Simulation summary

A 2D slab of BP (space group P6_3/mmc, hexagonal) (5-layer) was studied in rev-vdW-DF2, where its ionisation energy equals 5.3 eV.